Calculations on the La_Zr-Sr_Hf complex in HfZrO₄ (hafnium zirconium oxide) [Pc] (polar orthorhombic phase, Hf and Zr in alternate (001) planes, charge -1, atom: Sr with 7 O at 2.31 to 2.50 Å, part of the defect) with DFT-r2SCAN yield a ground-state Bader charge of Sr of 1.58 e.